First-principles data

At the PBEsol on r2SCAN geometries level, the point defect In_{Si} in NiSi2 (Fm-3m, no. 225) (chemical potentials bounded by the elemental phases or spontaneous vacancy formation, competing compounds not considered) (remark: not checked against measurements) shows a heat of solution of bulk indium at the Ni-rich limit of 0.30 eV and a heat of solution of bulk indium at the Si-rich limit of 0.98 eV.
At the PBEsol on r2SCAN geometries level, the point defect Mo_{Si} in RuSi (Pm-3m, no. 221) (remark: not checked against measurements) shows a heat of solution of molybdenum (references: bulk Mo and bulk Si) of 2.83 eV.
At the PBEsol on r2SCAN geometries level, the point defect Bi_{Ta} in Ta2C (P-3m1, no. 164) (chemical potentials bounded by the elemental phases or spontaneous vacancy formation, competing compounds not considered) (remark: not checked against measurements) shows a heat of solution of bulk bismuth at the Ta-rich limit of 5.02 eV and a heat of solution of bulk bismuth at the C-rich limit of 4.02 eV.
At the r2SCAN+rVV10 on rescaled r2SCAN geometries level, the point defect F_{i} in Au (Fm-3m, no. 225) (F absorbed from F2 gas into its preferred site, coordinated to 4 Au) (remark: not checked against measurements) shows a dissolution energy neglecting zero-point vibrations of -0.16 eV and a dissolution energy with r2SCAN zero-point correction of -0.14 eV.
According to DFT-r2SCAN, the point defect Na_{Ti} in Ti2CN (I41/amd, no. 141) (alloy with an ordered atomic arrangement) (remark: not checked against measurements) has a heat of solution of sodium (references: bulk Na and bulk Ti) of 4.79 eV.
At the RPBE on r2SCAN geometries level, the point defect Au_{i} in NbC (Fm-3m, no. 225) (remark: not checked against measurements; the ideal crystal is unstable in this method; it pushes an atom of C off its site) shows a dissolution energy of Au, referenced to bulk Au of 8.32 eV.
According to RPBE on r2SCAN geometries, the point defect Si_{B} in HfB2 (P6/mmm, no. 191) (chemical potentials bounded by the elemental phases or spontaneous vacancy formation, competing compounds not considered) (remark: not checked against measurements; may not be converged with the cell's size) has a heat of solution of bulk silicon at the Hf-rich limit of 1.23 eV and a heat of solution of bulk silicon at the B-rich limit of 2.69 eV.
According to r2SCAN+rVV10 on r2SCAN geometries, an extra Zn atom in amorphous ZrSiO4 (charge +1, Fermi level at mid-gap, mean over cells' lowest sites) (remark: not checked against measurements; a learned potential made the glass; charge or spin leaves the guest in some cells) has a dissolution energy relative to bulk Zn of 0.36 eV and a solution energy referenced to the isolated Zn atom of -1.32 eV.
At the HSE06 on r2SCAN geometries level, amorphous SiOₓ (x = 1.75) containing one interstitial Mo atom (charge state q = +1, electron chemical potential at midgap, average over the cells' most stable sites) (remark: not checked against measurements; the glass is a bond-switching model) shows a solution energy referenced to the isolated Mo atom of -0.66 eV.
At the optB86b-vdW on r2SCAN geometries level, the point defect Ru_{Si} in TiSi (Pnma, no. 62) (remark: not checked against measurements) shows a heat of solution of ruthenium (references: bulk Ru and bulk Si) of 1.60 eV.
At the optB86b-vdW on r2SCAN geometries level, the point defect Ir_{Nb} in NbSi2 (P6222, no. 180) (remark: not checked against measurements) shows a heat of solution of iridium (references: bulk Ir and bulk Nb) of 1.22 eV.
According to DFT-r2SCAN, an extra Ru atom in amorphous ZrSiO4 (charge +2, Fermi level at mid-gap, mean over cells' lowest sites) (remark: not checked against measurements; a learned potential made the glass) has a dissolution energy relative to bulk Ru of 2.66 eV and a solution energy referenced to the isolated Ru atom of -3.61 eV.
According to r2SCAN+rVV10 on r2SCAN geometries, a single Ga impurity atom in densified SiO2 glass (charge state q = +2, electron chemical potential at midgap, average over the cells' most stable sites) (remark: not checked against measurements; the glass is a bond-switching model) has a dissolution energy relative to bulk Ga of 3.41 eV and a solution energy referenced to the isolated Ga atom of 0.38 eV.
At the DFT-r2SCAN level, Li on Ta's site in Ta (Im-3m) (remark: not checked against measurements) shows a dissolution energy of Li, referenced to bulk Li of 1.69 eV.
At the PBEsol on r2SCAN geometries level, the point defect Ir_{i} in Ta2AlC (P63/mmc, no. 194) (remark: not checked against measurements) shows a dissolution energy of Ir, referenced to bulk Ir of 0.61 eV.
At the RPBE on r2SCAN geometries level, K on W's site in WN (Pm-3m) (remark: not checked against measurements) shows a heat of solution of potassium (references: bulk K and bulk W) of 7.53 eV.